At the RPBE//r2SCAN+rVV10 level, the etch step (*Si)(*SiH)2SiF + HF(g) + HF(g) → (*SiH)2SiF2 + *SiH + HF(g) (HF breaking the Si-Si back bond, with a second HF as the proton's relay) on Si(110) with a monolayer of H (one on each outermost Si atom) (lateral cell size: 1.25 nm²) (remark: r2SCAN+rVV10 missed its lab check on barriers) shows a ΔE‡ relative to the adsorbed reactants of 1.99 eV, a relative TS energy (separated reactants = 0) of 1.68 eV and an activation barrier in the backward direction from an intermediate of 2.40 eV. According to r2SCAN+rVV10, the reaction O-H* + SiMe3(OMe) + NH3 → O-SiMe3* + MeOH + NH3 (first ligand exchange) on α-cristobalite SiO<sub>2</sub>(101) with single silanols (one OH per surface Si) at 4.9 per nm² (1.63 nm² simulation cell) (remark: this method missed its lab check on barriers; a higher saddle may lie on the way; a lower path may exist; the saddle covers only a later part of the step) has a forward reaction barrier from the adsorbed state of 1.23 eV, a saddle-point energy relative to the separated reactants of -0.31 eV and a reverse barrier height with respect to the products in their adsorbed state of 1.18 eV.